La3InSb (space group Fmmm) | r2SCAN+rVV10 | plasma frequency 1.71 eV | rms Fermi velocity 2.70 ×10⁵ m/s | resistivity times mean free path 49.3 ×10⁻¹⁶ Ω m² | lowest plasma frequency 1.39 eV | highest plasma frequency 1.92 eV | resistivity times mean free path along best axis 41.9 ×10⁻¹⁶ Ω m²